r2SCAN meta-GGA run on Tl₂PbGe₂Te₄ (C2/m) finished: avg. NN distance at the Tl site (14 neighbors) = 3.862 Å